DD-PBE0 on HSE06 geometries run on wurtzite aluminium nitride, O atom occupying a N lattice site adjacent to a H interstitial, charge +1, spin 1/2, about Cs symmetry, nucleus: Al with 4 N at 1.88 to 1.90 Å, 4.01 Å from the atom with the most spin (remark: this charge is never the stable one) finished: e²qQ/h of ²⁷Al = 1.93 MHz, Voronoi atomic spin population ρ = 0.009 electrons
r2SCAN on HSE06 geometries run on alpha-aluminium oxide (R-3c), C atom occupying an Al lattice site adjacent to a H interstitial, charge -1, spin 1/2, about C1 symmetry, nucleus: Al with 6 O at 1.77 to 2.04 Å, 2.79 Å from the atom with the most spin (remark: this charge is never the stable one) finished: e²qQ/h of ²⁷Al = -5.54 MHz, Voronoi atomic spin population ρ = 0.009 electrons